Calculated properties

## HfB (space group Cmcm)
r²SCAN results
resistivity–mean free path product along the worst axis: 21.4 ×10⁻¹⁶ Ω m²

## Ca₂InZn₃ (space group Cm)
r²SCAN results
resistivity–mean free path product along the worst axis: 25.3 ×10⁻¹⁶ Ω m²

## As₂Mo (space group C2/m)
r²SCAN results
resistivity–mean free path product along the worst axis: 47.0 ×10⁻¹⁶ Ω m²

## ordered ScMg₁.₅Zn₀.₅Au (space group P4̄m2)
r²SCAN results
resistivity–mean free path product along the worst axis: 19.4 ×10⁻¹⁶ Ω m²

## Br₂CdH₂O₂Yb (space group P3m1)
r2SCAN+rVV10 results
resistivity–mean free path product along the worst axis: 712 ×10⁻¹⁶ Ω m²
spin polarization P of the electric current: 75 %

## MgRh₂Y (space group P4/mmm)
r²SCAN results
resistivity–mean free path product along the worst axis: 16.1 ×10⁻¹⁶ Ω m²

## Fe₄Ni₁₅Ru (space group P4/mmm)
r²SCAN results
resistivity–mean free path product along the worst axis: 11.7 ×10⁻¹⁶ Ω m²
spin polarization P of the electric current: 67 %

## Ga₂NbRh₅Y₂ (space group P4/mbm)
r²SCAN results
resistivity–mean free path product along the worst axis: 66.9 ×10⁻¹⁶ Ω m²

## AlMo₆Ti₂ (space group C2/m)
r²SCAN results
resistivity–mean free path product along the worst axis: 19.4 ×10⁻¹⁶ Ω m²

## Ba₃La₃Se₈Y (space group R3̄m)
r2SCAN+rVV10 results
resistivity–mean free path product along the worst axis: 36.6 ×10⁻¹⁶ Ω m²

## Cu₁₅La₂Zn₂ (space group R3̄m)
r²SCAN results
resistivity–mean free path product along the worst axis: 16.2 ×10⁻¹⁶ Ω m²

## Ca₂Ir₃Rh (space group R3̄m)
r²SCAN results
resistivity–mean free path product along the worst axis: 18.7 ×10⁻¹⁶ Ω m²